First-principles data

DFT-r2SCAN gives TiWO4 [I-4m2] (-2.25% biaxial strain in the (001) plane, other dimensions held) a calculated bandgap of 0.0 eV.

DFT (LDA) gives CrCsP2Se7 [C2] a calculated bandgap of 0.5 eV.